Bi(CO3)F in P-62m, No. 189 | r2SCAN | orientationally averaged clamped-ion permittivity: 4.17